Computed values

compound, symmetry, functional, result
Au3Zn2, Fdd2, DFT (r2SCAN), volume 16 Å^3/atom
CeMoO4Cl, P21/c, r2SCAN+U, abs(C_Q) for Cl 6.65 MHz; highest ν_NQR(Cl) 3.61 MHz
KPO2NH, R-3, DFT (r2SCAN), abs(C_Q) for H 0.209 MHz; highest ν_NQR(H) 0.165 MHz
Ba2PdTeO6, C2/m, DFT (r2SCAN), electron occupation of the 5p subshell per barium atom 5.9; centre of gravity of the occupied Ba 5p states with respect to the top of the valence band -11.65 eV; electron occupation of the 4d subshell per palladium atom 8.5; centre of gravity of the occupied Pd 4d states with respect to the top of the valence band -2.55 eV; electron occupation of the 5s subshell per tellurium atom 0.7; centre of gravity of the occupied Te 5s states with respect to the top of the valence band -9.99 eV